Simulation summary

With r2SCAN, we obtain for LaAgTa$_2$O$_7$ (001) (I$\bar{4}$m2, tetragonal) an IP of 6.24 eV.
With r2SCAN+D4, we obtain for the (001) surface of C2F6 (C2/m) an IP of 9.77 eV.
With r2SCAN+rVV10, we obtain for LaSiTe$_3$ (011) (P2$_1$/c, monoclinic) an IP of 5.11 eV.
With r2SCAN, we obtain for the (010) surface of K3SiTe3 (C2/m) an IP of 3.35 eV.
Calculations on Y$_2$O$_2$Se (01$\bar{1}$1) (P$\bar{3}$m1, trigonal) with r2SCAN yield an IP of 4.92 eV.
With r2SCAN, we obtain for RbAuO$_2$ (110) (Cmcm, orthorhombic) an IP of 3.68 eV.
With r2SCAN, we obtain for the (10-11) surface of BaMg2P2 (P-3m1) an IP of 3.75 eV.
With r2SCAN, we obtain for YSb$_3$S$_6$ (10$\bar{1}$) (P2$_1$/m, monoclinic) an IP of 5.83 eV.
With r2SCAN, we obtain for beta-B$_2$O$_3$ (010) an IP of 8.27 eV.
Calculations on Na$_2$BaTa$_2$O$_7$ (001) (I4/mmm, tetragonal) with r2SCAN yield an IP of 5.42 eV.
Calculations on Na$_2$HgGeSe$_4$ (100) (I$\bar{4}$, tetragonal) with r2SCAN yield an IP of 5.73 eV.
Calculations on SrN$_2$ (110) (I4/mmm, tetragonal) with r2SCAN yield an IP of 1.88 eV.